Computed values

[r2SCAN+D3(BJ)-ATM] ZrCuAl (space group P-62m): calculated band-gap energy = 0.0 eV